Within r²SCAN, SnHg₃Ba₂ (Cm, monoclinic) is found to have a resistivity times mean free path along worst axis of 62.8 ×10⁻¹⁶ Ω m².
Cr2FeC (Pnma) was studied in r²SCAN, where its resistivity times mean free path along worst axis equals 28.7 ×10⁻¹⁶ Ω m² and its spin polarisation of current equals -5 %.
Zn₁₂Pt₇ (Pbam, orthorhombic) was studied in r²SCAN, where its resistivity times mean free path along worst axis equals 14.6 ×10⁻¹⁶ Ω m².
Within r²SCAN, ZrSc₂YN₄ (R3m, rhombohedral) is found to have a resistivity times mean free path along worst axis of 40.2 ×10⁻¹⁶ Ω m².
Ir₂Rh₃Nb₃ (Pmmm, orthorhombic) was studied in r²SCAN, where its resistivity times mean free path along worst axis equals 14.6 ×10⁻¹⁶ Ω m².
Sn₃SeS₃ (Cmcm, orthorhombic) was studied in r2SCAN+rVV10, where its resistivity times mean free path along worst axis equals 46.4 ×10⁻¹⁶ Ω m².
Zn7Al (P-6m2) was studied in r²SCAN, where its resistivity times mean free path along worst axis equals 13.4 ×10⁻¹⁶ Ω m².
CuBa₂GeSi₂ (Fmmm, orthorhombic) was studied in r²SCAN, where its resistivity times mean free path along worst axis equals 193 ×10⁻¹⁶ Ω m².
SrLaIn (Pnma) was studied in r²SCAN, where its resistivity times mean free path along worst axis equals 467 ×10⁻¹⁶ Ω m².
Ti₆CN₂ (P4₂/mnm, tetragonal) was studied in r²SCAN, where its resistivity times mean free path along worst axis equals 18.9 ×10⁻¹⁶ Ω m².
Within r²SCAN, Fe₂ZrSiP (I4mm, tetragonal) is found to have a resistivity times mean free path along worst axis of 28.4 ×10⁻¹⁶ Ω m².
Within r2SCAN+rVV10, Y2Bi (P4/nmm) is found to have a resistivity times mean free path along worst axis of 82.1 ×10⁻¹⁶ Ω m² and a spin polarisation of current of 13 %.
Within r²SCAN, SnRh₂Ce (Amm2, orthorhombic) is found to have a resistivity times mean free path along worst axis of 84.4 ×10⁻¹⁶ Ω m².
Within r²SCAN, Mn2PtAu4 (C2/m) is found to have a resistivity times mean free path along worst axis of 13.7 ×10⁻¹⁶ Ω m² and a spin polarisation of current of 51 %.
Within r²SCAN, AgCu₃ (Cmmm, orthorhombic) is found to have a resistivity times mean free path along worst axis of 8.52 ×10⁻¹⁶ Ω m².
Within r²SCAN, Hf₄SiAs (P4/mcc, tetragonal) is found to have a resistivity times mean free path along worst axis of 46.4 ×10⁻¹⁶ Ω m².
Within r²SCAN, Cu13Si2 (P-1) is found to have a resistivity times mean free path along worst axis of 11.9 ×10⁻¹⁶ Ω m².
LaMg3Pd (P21/m) was studied in r²SCAN, where its resistivity times mean free path along worst axis equals 29.1 ×10⁻¹⁶ Ω m².
SnNi₈Sc₃ (R3m, rhombohedral) was studied in r²SCAN, where its resistivity times mean free path along worst axis equals 19.6 ×10⁻¹⁶ Ω m².
Within r²SCAN, Rh₄Ni₅V₄ (I4/m, tetragonal) is found to have a resistivity times mean free path along worst axis of 20.1 ×10⁻¹⁶ Ω m².
Au₁₂Sr (I4/mmm, tetragonal) was studied in r²SCAN, where its resistivity times mean free path along worst axis equals 20.1 ×10⁻¹⁶ Ω m².
HfZr2Pd2 (P4/mbm) was studied in r²SCAN, where its resistivity times mean free path along worst axis equals 22.9 ×10⁻¹⁶ Ω m².
Within r²SCAN, Zr2Ir3Al (P63/mmc) is found to have a resistivity times mean free path along worst axis of 15.7 ×10⁻¹⁶ Ω m².
Au₃Pd₇Sc₂ (Fmmm, orthorhombic) was studied in r²SCAN, where its resistivity times mean free path along worst axis equals 33.7 ×10⁻¹⁶ Ω m².